Simulation summary

| crystal | system | theory | remark | quadrupole coupling C_Q of ¹⁷O [MHz] |
|---|---|---|---|---|
| a-InGaZnO4 cooled at a rate of 270 × 10¹² K/s | O atom (bonded to 1 In, 1 Ga and 1 Zn; 3.55 Å from the defect) at an O vacancy (charge 0; the missing O was bonded to 1 In, 2 Ga and 1 Zn; nearest metals In at 1.2 Å, Ga at 1.7 Å, Ga at 2.3 Å, Zn at 2.6 Å and In at 3.6 Å) | LAK on r2SCAN geometries | such values missed their lab check; a learned potential made the glass | 4.28 |